First-principles data

compound & symmetry & case & theory & remark & result \\
\hline
V$_2$Cl$_3$Br$_3$ & P$\bar{6}$2m, hexagonal & $\mathrm{Ti_{V}}$ defect, dopant: Ti, 16.7% & r2SCAN+D3(BJ) & - & N(E) within ~0.4 eV of E$_F$ 0.443 states/eV per atom; spin polarization near the Fermi level 99.26 %; net magnetic moment of the simulation cell (spin only) 11 Bohr magnetons; maximum local spin moment 2.115 Bohr magnetons \\
BaMgAsF & P4/nmm, tetragonal & (1 0 0) surface plane, 13.1 Å thin film & r2SCAN+SOC & - & electron affinity χ 2.1 eV \\
Ga$_2$Te$_5$ & C2/m, monoclinic & - & PET-OMAD-S+D3(BJ) (machine-learned potential) & - & enthalpy of formation -0.2 eV atom⁻¹ \\
Y$_2$CuTe & Cmcm, orthorhombic & (1 1 0) surface plane, 7.9 Å thin film & WC & - & workfunction 2.6 eV \\
La$_2$Bi$_2$O$_4$TeSe & Pm, monoclinic & - & GGA-PBEsol & - & average volume per atom 22 Å^3/atom \\
MgCuS2 & P3m1 & (11-20) surface, 3.8 Å film & r²SCAN & - & workfunction 5.6 eV \\
Pb$_2$CdO$_2$I$_2$ & C2/m, monoclinic & two-dimensional (2D) nanosheet, layer count 2 & r²SCAN & - & m$_e$* 0.35 m_0 \\
Pt2Ga2Al & P-3m1 & Si substituting for Ga, 1 in 18 & HSE & - & N(E) within ~0.4 eV of E$_F$ 0.161 states/eV per atom \\
YRhZn4 & F-43m & neutral Zn vacancy, 24-atom cell, from the pure elements & GGA-PBEsol & doubtful & E$_{form}$ 1.6 eV \\
Ca2Ir3PtSi4 & C222 & Fe substituting for Ir (4-fold site), 1 in 9 & MACE-MPA-0 (machine-learned potential) & - & ΔE$_{sub}$ 1.0 eV \\
Hf2SnGeO8 & Pm & F substituting for O (site 5 of 8), 1 in 16 & r²SCAN & - & lattice constant a 4.746 Å; unit cell dimension b 3.176 Å; lattice parameter c 9.497 Å; mean dopant–neighbour distance over the 3 closest atoms 2.232 Å; change in cell volume per atom 2.611 % \\
PdNi5Te6Se2 & R3m & - & GGA-PBEsol & - & N(E) within ~0.4 eV of E$_F$ 0.599 states/eV per atom; excess enthalpy over a mechanical mixture of F$\bar{4}$3m PdNi$_5$Se$_8$ and F$\bar{4}$3m PdNi$_5$Te$_8$ 12.11 meV per atom \\
MgB & R$\bar{3}$m, rhombohedral & (11$\bar{2}$0) surface plane, 6.2 Å thin film & DFT-LDA & doubtful: it includes the strain energy of another functional's geometry & surface energy per unit area 1.8 J/m^2 \\
YNi$_2$In & P6$_3$/mmc, hexagonal & - & r²SCAN & - & N(E) within ~0.4 eV of E$_F$ 0.647 states/eV per atom \\
V$_{11}$Mo & Immm, orthorhombic & (0 0 1) surface plane, 19.0 Å thin film & r²SCAN & - & surface energy per unit area 2.8 J/m^2 \\
In$_5$AlP$_2$As$_4$ & P3m1, trigonal & $\mathrm{Te_{P}}$ defect (next to 3 Al and 1 In), 1 in every 8 substituted & GGA-PBEsol & doubtful & ΔE$_{sub}$ 0.2 eV \\
ScPdAuAg & I$\bar{4}$m2, tetragonal & neutral $\mathrm{Ag_{Sc}}$ defect, 32 atoms per supercell & GGA-PBEsol & - & N(E) within ~0.4 eV of E$_F$ 0.392 states/eV per atom \\
V$_2$TiO$_5$ & Cmcm, orthorhombic & (0 0 1) surface plane, 4.9 Å thin film & HSE & - & calculated E$_{gap}$ 2.2 eV \\
H2CuSe2O6 & P21/c & Al substituting for Cu, 1 in 4 & PET-OMat-S (machine-learned potential) & not the ground state & ΔE$_{sub}$ -5.3 eV \\
Sr4Au5Ge3 & Cm & In substituting for Au (site 4 of 5), 1 in 15 & GGA-PBEsol & - & N(E) within ~0.4 eV of E$_F$ 0.357 states/eV per atom \\
Ni$_5$Si & - & slab cut parallel to the (010) plane, film thickness ~11 Å & DFT-LDA & - & magnetic moment 0.0 Bohr magnetons per atom \\
WIr3Co2 & - & (110) film, about 8 Å thick (on the ordered crystal's own axes), with Cu for the outermost Co & HSE & - & magnetic moment 0.6 Bohr magnetons per atom \\
Rb$_2$NaRhBr$_6$ & - & slab cut parallel to the (10$\bar{1}$0) plane, approximately 13 Å thick, indexed in the unit cell of the ordered structure & sX-LDA & - & calculated E$_{gap}$ 3.0 eV \\
Ta2MoAlN2 & P21/m & Ti substituting for Ta (site 1 of 2), 1 in 8 & r²SCAN & - & ΔE$_{sub}$ -1.5 eV \\